Calculated properties

InAl2As3 [Pmn21, orthorhombic] / HISS / calculated band gap 1.94 eV
CaMgSn2P4O16 [C2/m, monoclinic] / MACE-MPA-0 (machine-learned potential) / shear modulus (Hill average) 48.43 GPa / Young's modulus (Hill average) 116.9 GPa / highest zone-centre vibration of the computed cell 1168 cm⁻¹ / energy of mixing from CaSnP2O8 and MgSnP2O8 in the C2/m structure 18.50 meV/atom / Poisson's ratio (Hill average) 0.207 / longitudinal speed of sound in a polycrystal 5.948 km/s
Ca3Y3AgS8 [R-3m, rhombohedral], V_Ca^{0} defect, 30 atoms per supercell / HSE06 / calculated widest gap near the Fermi level 0.771 eV / calculated gap between filled and empty levels 0.771 eV / net spin moment of the cell 2 μB / largest spin moment on one atom 0.257 μB
Y5Ru4Ga [P4/mmm, tetragonal] / GAM (remark: doubtful: it includes the strain energy of another functional's geometry) / energy of formation -0.25 eV per atom
SnGeSi4N8 [I-4, tetragonal], Ge_Si^{0} defect, 28 atoms per supercell / HSE06 / mean outward shift of the defect site's first shell of neighbours 0.088 Å / largest shift of a host atom 0.097 Å
NbPd9Al2 [P4/mmm], In substituting for Pd (site 2 of 4), 1 in 36 / PET-OMAD-S (machine-learned potential) / substitution energy -0.21 eV
Pd5Ni [R32, rhombohedral] / r2SCAN / volume 14.5 Å³ per atom
kesterite-type Cu2ZnSnS4, C_S defect, 1 of 16 replaced / DD-PBE0 (remark: doubtful) / net spin moment of the cell 0.250 μB / largest spin moment on one atom 0.046 μB
Sr2Pb4TeSe5 [C2/m, monoclinic] / vdW-DF3-opt2 (remark: doubtful: it includes the strain energy of another functional's geometry) / energy of formation -1.05 eV per atom
La2Sc2Ge2N [I4/mmm, tetragonal] / PBEsol / density of states within about 0.2 eV of the Fermi level 0.819 states/eV per atom / shear modulus (Hill average) 52.33 GPa / Young's modulus (Hill average) 130.2 GPa / elastic constant C11 178.4 GPa / elastic constant C12 58.26 GPa / elastic constant C13 35.38 GPa
Cu3AsS4 [Pmn21], Te substituting for S (site 2 of 3), 1 in 16 / r²SCAN+rVV10 / substitution energy 1.14 eV
CaPb2O2Cl2, neutral O vacancy in a sheet, 35-atom cell / HSE06 / calculated widest gap near the Fermi level 2.063 eV / calculated gap between filled and empty levels 2.063 eV
YPd3Al2 [P63/mmc, hexagonal], V_Al^{0} defect, 36 atoms per supercell / r2SCAN / mean outward shift of the defect site's first shell of neighbours -0.030 Å / largest shift of a host atom 0.222 Å
Hf2TiGeO8 [P2, monoclinic], Ti_i^{0} defect, 36 atoms per supercell / PBEsol / net spin moment of the cell 2 μB / largest spin moment on one atom 0.584 μB
ilmenite NiTiO3 [R-3], Sc substituting for Ti, 1 in 8 / LDA (remark: not the ground state; doubtful: the moment doesn't fit the electron count, so bands are partly filled on this k-mesh) / net spin moment of the cell 13.39 μB / largest spin moment on one atom 1.416 μB
Nb3W4Mo [P4mm, tetragonal] / r2SCAN / volume 16.6 Å³ per atom
chalcopyrite CuGaSe2 / PBEsol+D3 / energy of formation -0.41 eV per atom [expt.: formation enthalpy -316.6 kJ/mol]
NaCaP [F-43m], (110) surface, 14.2 Å film / HSE06 / surface energy 0.63 J/m²
MgIn8 [I4/mmm, tetragonal], Zn_Mg defect, 1 of 4 replaced / r2SCAN / substitution energy 0.59 eV
Mg2La8In(001) surface [C2/m, monoclinic], 7.6 Å slab / r²SCAN+SOC / density of states within about 0.2 eV of the Fermi level 1.205 states/eV per atom
Y2Pd4Sn [R-3m], (10-11) surface, 7.7 Å film / r2SCAN / surface energy 1.30 J/m²
cubic antiperovskite Ca3GeO [Pm-3m], C substituting for O, 25% C / r2SCAN (remark: doubtful: the moment doesn't fit the electron count, so bands are partly filled on this k-mesh) / net spin moment of the cell 0.889 μB / largest spin moment on one atom 0.486 μB
Cd2HgZn5S8 [Cm], P substituting for S (site 8 of 8), 6.25% P / r2SCAN / lattice constant a 14.69 Å / lattice constant b 3.882 Å / lattice constant c 13.82 Å / mean distance from the doped site to its 4 nearest neighbours 2.415 Å / change in volume per atom 0.040 %
LaPdGaAl2(100) surface [Imm2, orthorhombic], 8.6 Å slab / HSE06 / work function 3.83 eV
Zr4Ni8AlGaSb2 [C2/m] / r2SCAN / energy of formation -0.61 eV per atom
palmierite-type Ba3Nb2O8, Lu_Ba defect (6-fold site), 1 of 12 replaced / LDA (remark: doubtful: it includes the strain energy of another functional's geometry) / substitution energy 1.52 eV
RhPd3(100) surface [I4/mmm, tetragonal], 3.9 Å slab / PBEsol+DMFT / calculated band gap 0.00 eV
Ni3Cu3Al2 [P3m1], Pd substituting for Ni (next to 12 Ni), 16.7% Pd / GAM / density of states within about 0.4 eV of the Fermi level 0.812 states/eV per atom / spin polarisation near the Fermi level -44.73 % / net spin moment of the cell 2.6 μB / largest spin moment on one atom 0.774 μB
GaAl3BAs5(100) surface [Imm2, orthorhombic], 7.7 Å slab / LDA / ionization potential 5.05 eV
SnGe2(110) surface [Imma, orthorhombic], hydrogen-terminated film, 4.0 Å thick / HSE06 (remark: doubtful: it includes the strain energy of another functional's geometry) / surface energy relative to the bulk and H2 molecules 0.345 J/m²
SrMg6Zn4 [P-6m2, hexagonal], V_Zn^{0} defect (8-fold site), 33 atoms per supercell / r2SCAN / density of states within about 0.4 eV of the Fermi level 0.382 states/eV per atom
TiTa [P4/mmm, tetragonal], Ti_Ta^{0} defect (8-fold site), titanium-rich, 32 atoms/cell / r2SCAN / defect formation energy 0.23 eV